[OFR2] tricopper silicide (111) surface (Pm-3m, no. 221), 10.4 Å thin film (remark: doubtful: it includes the strain energy of another functional's geometry): surface energy γ = 1.23 J/m^2